crystal  case  functional  remark  transition level ε(1-/2-) measured down from the CBM [eV]  transition level ε(1-/2-) measured from the VBM [eV]
O_i in amorphous InGaZnO$_{4}$  at a site where it rests at charge 0 as a peroxide ion, with O bonded to Ga at 1.86 Å, and O bonded to Zn at 2.01 Å, In at 2.15 Å  HSE06 (relaxed in HSE06)  a learned potential made the glass; not checked against measurements, and a related check on crystals missed; one site in one model; includes a lasting rearrangement of the glass; a lower form of another sort isn't counted  1.74  0.89